DFT results

According to SCAN, Ti-site Sc (Sc_Ti) in TiMoMn4 [F-43m, cubic] (1 of 4 replaced) has a density of states within about 0.4 eV of the Fermi level of 1.341 states/eV per atom. According to r²SCAN, a (110) film of Au2AgZn (about 10 Å thick, with Cu for the outermost Ag) has a calculated band gap of 0.00 eV. At the r²SCAN level, TiNiAg [I4mm, tetragonal] shows a lattice constant a of 3.169 Å, a lattice constant c of 8.654 Å, a density of 8.193 g/cm³, a mean distance to the nearest neighbour of 2.568 Å and a shortest distance between two atoms of 2.509 Å. At the HSE level, the (110) surface of VIrCuGa [F-43m] (6.3 Å film) shows a density of states within about 0.2 eV of the Fermi level of 0.538 states/eV per atom.